Calculated properties

| compound | case | method | remark | result |
|---|---|---|---|---|
| polar orthorhombic Hf$_{0.5}$Zr$_{0.5}$O$_{2}$ (space group 29) with cation-site Tm at 6.25% and compensating O vacancies on 1.56% of the O sublattice | unstressed, a single quasi-random Hf$_{15}$Zr$_{15}$Tm$_{2}$O$_{63}$ supercell, uniform P reversal in which polar and spacer layers trade places | HSE06 on r2SCAN+rVV10 geometries | not checked against measurements; the band's highest image may be no saddle | switching barrier 47.2 meV per formula unit |
| polar orthorhombic (Pca21) HfO2 with Ca on 3.12% of the cation sites and Nb on 6.25% of the cation sites | stress-free, one quasi-random Hf29Nb2CaO64 cell, uniform polarization reversal with oxygen crossing the cation planes, through Pbcm | LDA | not checked against measurements | switching barrier 156.9 meV per formula unit; energy of the reversed state relative to the start, with the dopants left in place -0.4 meV per formula unit; spontaneous polarization (half the charge switched along c) 67.0 μC/cm² |
| polar orthorhombic HfO$_{2}$ (space group 29) with cation-site Mg at 6.25% and compensating O vacancies on 3.12% of the O sublattice | (001)-oriented film at -2% epitaxial strain, biaxial, one Hf$_{30}$Mg$_{2}$O$_{62}$ special quasirandom structure, uniform switching through the Pbcm phase, oxygen ions passing through the cation planes | r2SCAN | not checked against measurements | switching barrier 155.6 meV per formula unit; energy of the reversed state relative to the start, with the dopants left in place 18.1 meV per formula unit; spontaneous polarization (half the charge switched along c) 69.7 μC/cm² |
| Sr,Mo-codoped polar orthorhombic ZrO$_{2}$ (Pca2₁) with 6.25% Sr and 6.25% Mo on the cation sites | zero stress, single Zr$_{28}$Sr$_{2}$Mo$_{2}$O$_{64}$ SQS, homogeneous polarization switching via the tetragonal phase | r2SCAN+rVV10 | not checked against measurements; the path passes a structure below both polar states; probably an upper bound | switching barrier 8.7 meV per formula unit |
| polar Pca2₁ ZrO$_{2}$ with cation-site V and anion-site N fractions of 6.25% and 3.12% respectively | zero stress, single Zr$_{30}$V$_{2}$O$_{62}$N$_{2}$ SQS, homogeneous polarization switching via Pbcm, O ions crossing the cation planes | r2SCAN | not checked against measurements | switching barrier 136.5 meV per formula unit; energy of the reversed state relative to the start, with the dopants left in place 0.2 meV per formula unit; spontaneous polarization (half the charge switched along c) 73.8 μC/cm² |
| Ga,V-codoped polar orthorhombic ZrO$_{2}$ (Pca2₁) with 3.12% Ga and 3.12% V on the cation sites | zero stress, single Zr$_{30}$GaVO$_{64}$ SQS, lowest-energy unconstrained switching path found, 32 f.u. reversed | HSE06 on r2SCAN+rVV10 geometries | not checked against measurements | switching barrier 8.5 meV per formula unit |
| Y,P-codoped polar orthorhombic HfO$_{2}$ (Pca2₁) with 3.12% Y and 3.12% P on the cation sites | zero stress, single Hf$_{30}$YPO$_{64}$ SQS, lowest-energy unconstrained switching path found, 32 f.u. reversed | r2SCAN+rVV10 | not checked against measurements; its saddle is one of uniform reversal | switching barrier 22.9 meV per formula unit |
| Mg/Si co-substituted wurtzite AlN with cation-site fractions of 16.7% Mg and 16.7% Si | film orientation (0001), biaxial strain -1%, one Al$_{32}$Mg$_{8}$Si$_{8}$N$_{48}$ SQS, switching path: uniform, via layered hexagonal | r2SCAN+rVV10 | not checked against measurements | switching barrier 504.7 meV per formula unit; energy of the reversed state relative to the start, with the dopants left in place 0.9 meV per formula unit; spontaneous polarization (half the charge switched along c) 139.2 μC/cm² |
| Sr,Nb-codoped polar orthorhombic Hf$_{0.5}$Zr$_{0.5}$O$_{2}$ (Pca2₁) with 6.25% Sr and 12.5% Nb on the cation sites | unstressed, a single quasi-random Hf$_{13}$Zr$_{13}$Nb$_{4}$Sr$_{2}$O$_{64}$ supercell, uniform P reversal in which polar and spacer layers trade places | r2SCAN | not checked against measurements; another path to the same state is lower | switching barrier 38.1 meV per formula unit |
| polar orthorhombic Hf$_{0.5}$Zr$_{0.5}$O$_{2}$ (space group 29) with cation-site Ba at 6.25% and compensating O vacancies on 3.12% of the O sublattice | (111)-oriented film at +2% epitaxial strain, biaxial, one Hf$_{15}$Zr$_{15}$Ba$_{2}$O$_{62}$ special quasirandom structure, uniform switching through the Pbcm phase, oxygen ions passing through the cation planes | r2SCAN+rVV10 | not checked against measurements; the polar phase is strongly distorted | switching barrier 137.2 meV per formula unit; energy of the reversed state relative to the start, with the dopants left in place 7.6 meV per formula unit; spontaneous polarization (half the charge switched along c) 70.2 μC/cm²; spontaneous polarization (normal to the film) 39.5 μC/cm² |
| wurtzite Al0.75Sc0.25N with Hf on 6.25% of the cation sites and compensating vacancies on 2.08% of the cation sites | (0001) film at +1% biaxial strain, one quasi-random Al32Sc12Hf3N48 cell, lowest unconstrained path found for polarization reversal in 48 formula units | LDA | not checked against measurements | switching barrier 38.1 meV per formula unit |
| wurtzite GaN with Ca on 8.33% of the cation sites and Si on 8.33% of the cation sites | (0001) film at -2% biaxial strain, one quasi-random Ga40Ca4Si4N48 cell, uniform polarization reversal through the layered hexagonal structure | LDA | not checked against measurements | switching barrier 626.0 meV per formula unit; energy of the reversed state relative to the start, with the dopants left in place -0.4 meV per formula unit; spontaneous polarization (half the charge switched along c) 143.2 μC/cm² |
| polar Pca2₁ ZrO$_{2}$ with cation-site V and anion-site N fractions of 12.5% and 6.25% respectively | zero stress, single Zr$_{28}$V$_{4}$O$_{60}$N$_{4}$ SQS, homogeneous polarization switching via the tetragonal phase | PBEsol | not checked against measurements; the polar phase is strongly distorted; a more distorted form of the stress-free polar phase is lower | switching barrier 55.7 meV per formula unit; energy of the reversed state relative to the start, with the dopants left in place 32.7 meV per formula unit; spontaneous polarization (half the charge switched along c) 38.6 μC/cm² |
| Ge,Sn-codoped polar orthorhombic ZrO$_{2}$ (Pca2₁) with 6.25% Ge and 6.25% Sn on the cation sites | zero stress, single Zr$_{28}$Ge$_{2}$Sn$_{2}$O$_{64}$ SQS, homogeneous polarization switching via Pbcm, O ions crossing the cation planes | PBEsol | not checked against measurements | switching barrier 142.9 meV per formula unit; energy of the reversed state relative to the start, with the dopants left in place 0.1 meV per formula unit; spontaneous polarization (half the charge switched along c) 79.8 μC/cm² |
| Sc,Mo-codoped polar orthorhombic ZrO$_{2}$ (Pca2₁) with 6.25% Sc and 3.12% Mo on the cation sites | zero stress, single Zr$_{29}$Sc$_{2}$MoO$_{64}$ SQS, lowest-energy unconstrained switching path found, 32 f.u. reversed | PBEsol | not checked against measurements | switching barrier 30.3 meV per formula unit |
| wurtzite AlN with Mg on 16.7% of the cation sites and Ge on 16.7% of the cation sites | stress-free, one quasi-random Al32Mg8Ge8N48 cell, uniform polarization reversal through the layered hexagonal structure | PBEsol | not checked against measurements | switching barrier 218.5 meV per formula unit; energy of the reversed state relative to the start, with the dopants left in place -2.1 meV per formula unit; spontaneous polarization (half the charge switched along c) 131.7 μC/cm² |
| polar orthorhombic (Pca21) ZrO2 with Zn on 3.12% of the cation sites and compensating vacancies on 1.56% of the O sites | (001) film at -2% biaxial strain, one quasi-random Zr31ZnO63 cell, uniform polarization reversal through the tetragonal structure | PBEsol | not checked against measurements | switching barrier 31.0 meV per formula unit; energy of the reversed state relative to the start, with the dopants left in place 9.4 meV per formula unit; spontaneous polarization (half the charge switched along c) 56.1 μC/cm² |
| wurtzite ZnO with Na on 4.17% of the cation sites and Y on 4.17% of the cation sites | stress-free, one quasi-random Zn44Na2Y2O48 cell, uniform polarization reversal through the layered hexagonal structure | PBEsol | not checked against measurements | switching barrier 97.5 meV per formula unit; energy of the reversed state relative to the start, with the dopants left in place 4.2 meV per formula unit; spontaneous polarization (half the charge switched along c) 80.9 μC/cm² |
| polar orthorhombic ZrO$_{2}$ with Ti substituting for 12.5% of the cations | film orientation (111), 0% biaxial strain, single quasi-random Zr$_{28}$Ti$_{4}$O$_{64}$ supercell, lowest unconstrained path located for switching 32 formula units | r2SCAN+rVV10 | not checked against measurements | switching barrier 17.7 meV per formula unit |
| Be/Ti co-substituted wurtzite GaN with cation-site fractions of 4.17% Be and 4.17% Ti | zero stress, single Ga$_{44}$Be$_{2}$Ti$_{2}$N$_{48}$ SQS, lowest-energy unconstrained switching path found, 48 f.u. reversed | r2SCAN | not checked against measurements | switching barrier 108.1 meV per formula unit |
| wurtzite-type Al$_{0.75}$Sc$_{0.25}$N doped with beryllium on 2.08% of the cation sites and oxygen on 2.08% of the anion sites | cell relaxed to zero stress, single Al$_{35}$Sc$_{12}$BeN$_{47}$O SQS, all units switched together via the layered hexagonal phase | HSE06 on r2SCAN+rVV10 geometries | not checked against measurements | switching barrier 119.3 meV per formula unit |
| wurtzite ZnO with Cd on 25% of the cation sites | (0001) film at -2% biaxial strain, one quasi-random Zn36Cd12O48 cell, uniform polarization reversal through the layered hexagonal structure | HSE06 on r2SCAN+rVV10 geometries | not checked against measurements | switching barrier 364.6 meV per formula unit |
| polar orthorhombic HfO$_{2}$ (space group 29) with cation-site Y at 12.5% and compensating O vacancies on 3.12% of the O sublattice | (111)-oriented film at 0% epitaxial strain, biaxial, one Hf$_{28}$Y$_{4}$O$_{62}$ special quasirandom structure, uniform switching through the Pbcm phase, oxygen ions passing through the cation planes | HSE06 on r2SCAN+rVV10 geometries | not checked against measurements | switching barrier 206.1 meV per formula unit |
| polar orthorhombic (Pca21) Hf0.5Zr0.5O2 with Sc on 6.25% of the cation sites and W on 3.12% of the cation sites | stress-free, one quasi-random Zr15Hf14Sc2WO64 cell, lowest unconstrained path found for polarization reversal in 32 formula units | r2SCAN+rVV10 | not checked against measurements | switching barrier 45.3 meV per formula unit |